Computed values

[r²SCAN+rVV10 shifted to the HSE06 gap] C₈H₆F₃IO₆S in P1̄, no. 2: static refractive index n(0) = 1.73, electronic dielectric constant = 2.99, real part of the complex refractive index at 589 nm = 1.77, birefringence in the long-wavelength limit = 0.326, Δn at 589 nm = 0.366, V-number = 24